Computed values

Ti4Co7Ge3Si3 in R3m was studied in PBEsol, where its formation enthalpy equals -0.71 eV per atom.
Within r2SCAN, VNbTi2S8 in #47 (remark: doubtful: it includes the strain energy of another functional's geometry) is found to have a formation enthalpy of -1.19 eV per atom.
Within WC, AlTa in #65 (remark: doubtful: it includes the strain energy of another functional's geometry) is found to have a formation enthalpy of -0.22 eV per atom. When AlTa (phase not stated) is measured, the formation enthalpy is -19.2 kcal/mol, or -0.416 eV/atom (298 K).
Within r²SCAN+D3(BJ), Mg4CdSeTe4 in #166 (remark: doubtful: it includes the strain energy of another functional's geometry) is found to have a formation enthalpy of -0.95 eV per atom.
Within PET-MAD-S 1.6 (machine-learned potential), Zr3HfCN3 in #160 is found to have a formation enthalpy of -1.77 eV per atom.
Within r²SCAN+rVV10, GeSb2STe3 in #160 (remark: doubtful: it includes the strain energy of another functional's geometry) is found to have a formation enthalpy of -0.12 eV per atom.
AlGaIn2Sb4 in #25 was studied in PET-OMAD-S (machine-learned potential), where its formation enthalpy equals -0.09 eV per atom.
Al2Sc2YN5 in #160 was studied in r2SCAN (remark: doubtful: it includes the strain energy of another functional's geometry), where its formation enthalpy equals -1.71 eV per atom.
MoW2VS8 in #156 was studied in PBE+D3(BJ), where its formation enthalpy equals -0.99 eV per atom.
NbMoS4 in Pm was studied in r²SCAN+rVV10 (remark: doubtful: it includes the strain energy of another functional's geometry), where its formation enthalpy equals -1.15 eV per atom.
Within vdW-DF, TiRuC in P-62m (remark: doubtful: it includes the strain energy of another functional's geometry) is found to have a formation enthalpy of -0.30 eV per atom.
Within MACE-MPA-0 (machine-learned potential), PbTa3S6 in #193 is found to have a formation enthalpy of -1.06 eV per atom.
Within PBE+D3(BJ), MoWS2Te2 in #187 is found to have a formation enthalpy of -0.55 eV per atom.
Within PBE, HfNi3PtSi in #156 (remark: doubtful: it includes the strain energy of another functional's geometry) is found to have a formation enthalpy of -0.41 eV per atom.
Within PBEsol, a freestanding sheet of GaInS2 is found to have a formation enthalpy of -0.56 eV per atom.
Within PBEsol, AlScIn2O6 in #187 is found to have a formation enthalpy of -2.47 eV per atom.